Calculated properties

With MACE-MPA-0+D3(BJ) (machine-learned potential), we obtain for 2H-WSe₂ (under uniaxial strain of -3.6% in the [0001] direction) an elastic strain energy of 8.258 meV/atom and a uniaxial stress (+ tensile, − compressive) of -3.771 GPa.
Calculations on Ta4MoWCo2 in P4/mmm (+1.5% biaxial strain in the (110) plane) with EAM (force field) yield an elastic strain energy of 2.670 meV/atom and an average in-plane normal stress (+ tensile, − compressive) of 1.835 GPa.
Calculations on Ga3Sb2As in P3m1 (-1.5% biaxial strain in the (0001) plane) with MACE-MPA-0 (machine-learned potential) yield an elastic strain energy of 4.398 meV/atom and an average in-plane normal stress (+ tensile, − compressive) of -1.720 GPa.
Calculations on ordered Ga₀.₅Al₀.₅N in R3̄m (biaxially strained by +2% in the (0001) plane, cell otherwise fixed) with revPBE+D3 yield an elastic strain energy of 14.07 meV/atom and an average in-plane normal stress (+ tensile, − compressive) of 11.77 GPa.
With GFN1-xTB (tight binding), we obtain for BiTe in P3̄m1 (+4.5% [0001]/[11̄00] shear strain) an elastic strain energy of 11.56 meV/atom and a shearing stress (τ) of 2.268 GPa.
Calculations on WZ AlAs (+3% [0001]/[112̄0] shear strain) with GFN1-xTB (tight binding) yield an elastic strain energy of 1.355 meV/atom and a shearing stress (τ) of 0.667 GPa.
Calculations on ordered MoS₁.₅Se₀.₅ in P3m1 (uniaxial strain ∥ [112̄0]: +3.6%, transverse dimensions constant) with PET-MAD-S 1.6+D3(BJ) (machine-learned potential) yield an elastic strain energy of 14.34 meV/atom and a uniaxial stress (+ tensile, − compressive) of 6.708 GPa.
Calculations on NbGeSb in P4/nmm (uniaxial strain ∥ [110]: +3%, transverse dimensions constant) with SevenNet-0 (machine-learned potential) yield an elastic strain energy of 11.94 meV/atom and a uniaxial stress (+ tensile, − compressive) of 6.270 GPa.
Calculations on 2H-AlN (biaxial ε∥ = -1.5%, (112̄0) plane) with PBE+D3(BJ) yield an elastic strain energy of 5.467 meV/atom and an average in-plane normal stress (+ tensile, − compressive) of -5.693 GPa.
With GFN1-xTB (tight binding), we obtain for anatase TiO₂ in I4₁/amd (under uniaxial strain of -1% in the [001] direction) an elastic strain energy of 0.221 meV/atom and a uniaxial stress (+ tensile, − compressive) of -0.699 GPa.
With PET-OMAD-S+D3(BJ) (machine-learned potential), we obtain for ordered Sc₀.₅In₀.₅N in R3̄m (biaxial ε∥ = -0.5%, (0001) plane) an elastic strain energy of 0.795 meV/atom and an average in-plane normal stress (+ tensile, − compressive) of -2.227 GPa.
Calculations on MgZnHgTe₃ in Imm2 (biaxial ε∥ = -2%, (001) plane) with SevenNet-l3i5+D3(BJ) (machine-learned potential) yield an elastic strain energy of 2.926 meV/atom and an average in-plane normal stress (+ tensile, − compressive) of -0.742 GPa.
Calculations on wurtzite ZnS in P6₃mc (biaxial ε∥ = -2%, (0001) plane) with Stillinger-Weber (force field) yield an elastic strain energy of 6.674 meV/atom and an average in-plane normal stress (+ tensile, − compressive) of -3.105 GPa.
Calculations on LaFe3Si2 in P6/mmm (+1.2% biaxial strain in the (0001) plane) with MACE-MPA-0 (machine-learned potential) yield an elastic strain energy of 2.885 meV/atom and an average in-plane normal stress (+ tensile, − compressive) of 2.428 GPa.
With PET-OMAD-S (machine-learned potential), we obtain for Cu₂ZrP₂ in P3̄m1 (under uniaxial strain of -1.2% in the [0001] direction) an elastic strain energy of 1.238 meV/atom and a uniaxial stress (+ tensile, − compressive) of -2.220 GPa.
With PET-OMAD-S (machine-learned potential), we obtain for CuRh₂N₂Cl₂ in R3m (biaxial ε∥ = +1.5%, (112̄0) plane) an elastic strain energy of 3.526 meV/atom and an average in-plane normal stress (+ tensile, − compressive) of 2.689 GPa.